Simulation summary

According to LAK on r²SCAN geometries, an H atom (of a hydroxyl; nearest O at 1.002 and 1.65 Å; its O has Ga at 1.83 Å (which has 4 O), Zn at 1.97 Å (5 O)) at interstitial H (charge -1; as a hydroxyl; nearest metals Ga at 2.4 Å, Zn at 2.4 Å, In at 2.5 Å, In at 2.8 Å and Ga at 3.3 Å) in a-InGaZnO4 (cooling rate 3 K/ps) (remark: such values missed their lab check, which had only other elements; a learned potential made the glass; it may ionize in a larger cell; metals trap two of the electrons, and in HSE06 such forms are almost never as stable as charge +1; includes a lasting rearrangement of the glass) has a C_Q(²H) of 0.181 MHz and an EFG asymmetry parameter η of 0.14.
At the LAK on r²SCAN geometries level, an H atom (neighbours Ga at 1.71 Å (which has 3 O), Ga at 1.80 Å (3 O); nearest O at 2.77 and 2.83 Å) at an O vacancy holding two H (charge +2; as one H on metal and a hydroxyl; the missing O was bonded to 2 Ga and 1 Zn; nearest metals Ga at 1.9 Å, Ga at 1.9 Å, Ga at 3.5 Å, Zn at 3.8 Å and Ga at 3.8 Å) in amorphous Ga-Zn oxide (Ga:Zn = 1:1) (remark: such values missed their lab check, which had only other elements; a learned potential made the glass; includes a lasting rearrangement of the glass) shows a C_Q(²H) of 0.068 MHz and an EFG asymmetry parameter η of 0.26.
According to HSE06 on r²SCAN geometries, an H atom (neighbours Ga at 1.65 Å (which has 3 O), Ga at 1.90 Å (4 O); nearest O at 2.45 and 2.47 Å) at an O vacancy holding one H (charge -1; as H on metal; the missing O was bonded to 2 Ga and 2 Zn; nearest metals Ga at 1.6 Å, Ga at 2.1 Å, Zn at 2.4 Å, Zn at 3.3 Å and Zn at 3.4 Å) in Ga-Zn-O in the amorphous phase (Ga:Zn at. ratio 2:1) (remark: such values missed their lab check, which had only other elements; a learned potential made the glass; metals trap two of the electrons; includes a lasting rearrangement of the glass) has a C_Q(²H) of 0.064 MHz and an EFG asymmetry parameter η of 0.29.